DFT results

At the PBEsol level, Pb4SnS3Se2 (I4/mmm) shows a Hill shear modulus of 30.55 GPa, a Young's modulus E in the Hill approximation of 77.76 GPa, an elastic tensor component C<sub>11</sub> of 96.25 GPa, an elastic tensor component C<sub>12</sub> of 61.34 GPa, an elastic tensor component C<sub>13</sub> of 13.46 GPa and an elastic tensor component C<sub>33</sub> of 143.6 GPa. According to MACE-MPA-0 (machine-learned potential), Al<sub>4</sub>CoRh<sub>2</sub> (P4/mmm, no. 123) has a Hill shear modulus of 77.15 GPa, a Young's modulus E in the Hill approximation of 198.8 GPa, an elastic tensor component C<sub>11</sub> of 284.1 GPa, an elastic tensor component C<sub>12</sub> of 77.22 GPa, an elastic tensor component C<sub>13</sub> of 106.4 GPa and an elastic tensor component C<sub>33</sub> of 258.2 GPa. At the AM05 level, AlAgSe<sub>2</sub> (P4<sub>2</sub>/m, no. 84) shows a Hill shear modulus of 4.23 GPa, a Young's modulus E in the Hill approximation of 11.03 GPa, an elastic tensor component C<sub>11</sub> of 14.49 GPa, an elastic tensor component C<sub>12</sub> of 3.70 GPa and an elastic tensor component C<sub>13</sub> of 3.06 GPa. According to MACE-MPA-0+D3(BJ) (machine-learned potential), In<sub>2</sub>CdCu<sub>2</sub>Se<sub>5</sub> (Cm, no. 8) has a Hill shear modulus of 16.30 GPa, a Young's modulus E in the Hill approximation of 44.63 GPa, a Voigt-Reuss-Hill Poisson ratio ν<sub>VRH</sub> of 0.369, a longitudinal acoustic velocity (polycrystalline average) of 3.712 km/s, a polycrystalline shear wave velocity of 1.693 km/s and a Debye temperature from elastic constants of 193.7 K. According to MACE-MPA-0 (machine-learned potential), Li7Pt2 (P-31m) has a Hill shear modulus of 9.66 GPa, a Young's modulus E in the Hill approximation of 26.63 GPa, an elastic tensor component C<sub>11</sub> of 54.79 GPa, an elastic tensor component C<sub>12</sub> of 30.90 GPa, an elastic tensor component C<sub>13</sub> of 19.01 GPa and an elastic tensor component C<sub>33</sub> of 82.71 GPa. According to SevenNet-0 (machine-learned potential), Hf<sub>2</sub>NiFeO<sub>6</sub> (R3, no. 146) has a Hill shear modulus of 28.70 GPa, a Young's modulus E in the Hill approximation of 79.97 GPa, an elastic tensor component C<sub>11</sub> of 206.9 GPa, an elastic tensor component C<sub>12</sub> of 125.3 GPa, an elastic tensor component C<sub>13</sub> of 83.83 GPa and an elastic tensor component C<sub>33</sub> of 153.2 GPa. According to PET-OMat-S (machine-learned potential), MgW5Se8 (F-43m) has a Hill shear modulus of 21.25 GPa, a Young's modulus E in the Hill approximation of 59.86 GPa, an elastic tensor component C<sub>11</sub> of 135.1 GPa, an elastic tensor component C<sub>12</sub> of 96.27 GPa, an elastic tensor component C<sub>44</sub> of 22.55 GPa and a Voigt-Reuss-Hill Poisson ratio ν<sub>VRH</sub> of 0.409. At the PET-OMAD-S (machine-learned potential) level, SnPd<sub>5</sub> (Pmmn, no. 59) (at the lattice parameters of Pd<sub>5</sub>Al) shows a Hill shear modulus of 65.96 GPa, a Young's modulus E in the Hill approximation of 181.2 GPa, a Voigt-Reuss-Hill Poisson ratio ν<sub>VRH</sub> of 0.374, a longitudinal acoustic velocity (polycrystalline average) of 5.103 km/s, a polycrystalline shear wave velocity of 2.291 km/s and a Debye temperature from elastic constants of 316.7 K. According to PET-OMat-S (machine-learned potential), PdIr3GeSi3 (R3) has a Hill shear modulus of 53.86 GPa, a Young's modulus E in the Hill approximation of 148.4 GPa, an elastic tensor component C<sub>11</sub> of 283.9 GPa, an elastic tensor component C<sub>12</sub> of 160.0 GPa, an elastic tensor component C<sub>13</sub> of 162.4 GPa and an elastic tensor component C<sub>33</sub> of 280.8 GPa. According to MACE-MPA-0 (machine-learned potential), Al<sub>2</sub>Ga<sub>3</sub>P<sub>2</sub>Sb<sub>3</sub> (I-4m2, no. 119) (at the lattice parameters of Ga<sub>3</sub>Al<sub>2</sub>As<sub>2</sub>Sb<sub>3</sub>) has a Hill shear modulus of 29.53 GPa, a Young's modulus E in the Hill approximation of 73.19 GPa, an elastic tensor component C<sub>11</sub> of 87.94 GPa, an elastic tensor component C<sub>12</sub> of 15.55 GPa, an elastic tensor component C<sub>13</sub> of 35.01 GPa and an elastic tensor component C<sub>33</sub> of 74.76 GPa. At the PET-OMat-S (machine-learned potential) level, Co<sub>5</sub>Cu (Cmmm, no. 65) shows a Hill shear modulus of 83.26 GPa, a Young's modulus E in the Hill approximation of 216.4 GPa, a Voigt-Reuss-Hill Poisson ratio ν<sub>VRH</sub> of 0.300, a longitudinal acoustic velocity (polycrystalline average) of 5.687 km/s, a polycrystalline shear wave velocity of 3.041 km/s and a Debye temperature from elastic constants of 454.6 K. According to MACE-MPA-0 (machine-learned potential), Au3Cu (P63/mmc) has a Hill shear modulus of 22.73 GPa, a Young's modulus E in the Hill approximation of 64.63 GPa, a relative energy vs. the Pm-3m polymorph of 3.84 meV/atom, a Voigt-Reuss-Hill Poisson ratio ν<sub>VRH</sub> of 0.421, a longitudinal acoustic velocity (polycrystalline average) of 3.214 km/s and a polycrystalline shear wave velocity of 1.184 km/s. At the PBEsol level, Cd2SeTe (P3m1) shows a Hill shear modulus of 13.91 GPa, a Young's modulus E in the Hill approximation of 37.86 GPa, an elastic tensor component C<sub>11</sub> of 64.88 GPa, an elastic tensor component C<sub>12</sub> of 38.07 GPa and an elastic tensor component C<sub>13</sub> of 31.97 GPa. According to MACE-MPA-0 (machine-learned potential), InSn2 (I4/mmm) (remark: doubtful: it relaxed to a cell whose proportions differ from the given one's by over 8%) has a Hill shear modulus of 5.76 GPa, a Young's modulus E in the Hill approximation of 16.47 GPa, an elastic tensor component C<sub>11</sub> of 53.27 GPa, an elastic tensor component C<sub>12</sub> of 26.86 GPa, an elastic tensor component C<sub>13</sub> of 37.64 GPa and an elastic tensor component C<sub>33</sub> of 41.37 GPa. According to r2SCAN, FeKF<sub>6</sub> (R-3, no. 148) has a Hill shear modulus of 12.69 GPa, a Young's modulus E in the Hill approximation of 32.15 GPa, an elastic tensor component C<sub>11</sub> of 44.35 GPa, an elastic tensor component C<sub>12</sub> of 14.06 GPa, an elastic tensor component C<sub>13</sub> of 9.53 GPa and an elastic tensor component C<sub>33</sub> of 51.86 GPa. At the MACE-MPA-0 (machine-learned potential) level, InAl5As5Sb (Cm) shows a Hill shear modulus of 29.17 GPa, a Young's modulus E in the Hill approximation of 76.59 GPa, a Voigt-Reuss-Hill Poisson ratio ν<sub>VRH</sub> of 0.313, an empirically predicted hardness H<sub>V</sub> of 4.404 GPa, a longitudinal acoustic velocity (polycrystalline average) of 5.117 km/s and a polycrystalline shear wave velocity of 2.669 km/s.